First-principles data

formula & symmetry & system & expt. & functional & remark & result \\
\hline
Sr2MnWO6 & P21/c & neutral Sr vacancy, 40-atom cell & - & hybrid DFT (HSE06) & not the ground state & theoretical widest gap near the Fermi level 0.839 eV; theoretical gap between filled and empty levels 0.000 eV; net spin moment of the cell 18 μB; largest spin moment on one atom 4.295 μB \\
ordered Sc$_{0.875}$Al$_{0.125}$N & P2/m, monoclinic & - & - & hybrid DFT (HSE06) & - & theoretical widest gap near the Fermi level 1.088 eV; theoretical gap between filled and empty levels 1.088 eV \\
Cd1 Cl3 Tl1 & Imma, orthorhombic & substitutional mercury on the thallium site, substituted fraction x = 1/6 & - & DD-RSH-CAM & doubtful & theoretical widest gap near the Fermi level 2.200 eV \\
PdSe6Cl2 & P21/c & neutral Cl-on-Pd antisite, 36-atom cell & - & hybrid DFT (HSE06) & - & theoretical widest gap near the Fermi level 1.131 eV; theoretical gap between filled and empty levels 0.500 eV; net spin moment of the cell 1 μB; largest spin moment on one atom 0.217 μB \\
Bi3 S6 Sc1 & R$\bar{3}$, rhombohedral & substitutional iodine on the sulfur site (site 1 of 2), 4.17% I doping & - & DFT-PBEsol & - & theoretical widest gap near the Fermi level 1.347 eV; theoretical gap between filled and empty levels 0.000 eV \\
Ba3 Mo1 O6 & R$\bar{3}$, rhombohedral & - & - & vdW-DF-cx & - & theoretical widest gap near the Fermi level 2.479 eV; theoretical gap between filled and empty levels 2.479 eV \\
rock-salt SnTe & Fm$\bar{3}$m, cubic & substitutional hafnium on the tin site, substituted fraction x = 1/16 & undoped SnTe (NaCl type, Fm-3m): band gap = 0.18 eV (300 K) & hybrid DFT (HSE06) & - & theoretical widest gap near the Fermi level 0.640 eV; theoretical gap between filled and empty levels 0.000 eV \\
Cd2 La2 O2 P1 Sb1 & P4mm, tetragonal & substitutional tin on the antimony site, substituted fraction x = 1/4 & - & SCAN+rVV10 & doubtful & theoretical widest gap near the Fermi level 0.674 eV \\
ordered Cs$_{2}$S$_{0.5}$Se$_{0.5}$ & R$\bar{3}$m, rhombohedral & neutral vacancy on the cesium sublattice (10-fold site), 24-atom host supercell & - & MGGAC & - & theoretical widest gap near the Fermi level 2.842 eV; theoretical gap between filled and empty levels 0.000 eV \\
Al2 In1 N1 P2 & Imm2, orthorhombic & neutral vacancy on the phosphorus sublattice, 30-atom host supercell & - & hybrid DFT (HSE06) & - & theoretical widest gap near the Fermi level 0.760 eV; theoretical gap between filled and empty levels 0.507 eV; net spin moment of the cell 1 μB; largest spin moment on one atom 0.114 μB \\
Tl3BO3 & P63/m & Zn substituting for B, 1 in 4 & - & hybrid DFT (HSE06) & - & theoretical widest gap near the Fermi level 1.292 eV; theoretical gap between filled and empty levels 0.000 eV \\
Al1 F6 Fr2 Tl1 & Fm$\bar{3}$m, cubic & substitutional silicon on the aluminum site, substituted fraction x = 1/4 & - & hybrid DFT (HSE06) & - & theoretical widest gap near the Fermi level 6.436 eV; theoretical gap between filled and empty levels 0.000 eV \\